Calculated properties

## MgGeB2O6 (space group C2/c, #15)
DFT-r2SCAN results
Ge 4s orbital occupancy per atom: 0.6
occupied Ge 4s band centre relative to the VBM: -8.25 eV
Ge 4p orbital occupancy per atom: 1.0
occupied Ge 4p band centre relative to the VBM: -5.24 eV
B 2p orbital occupancy per atom: 1.0
occupied B 2p band centre relative to the VBM: -5.80 eV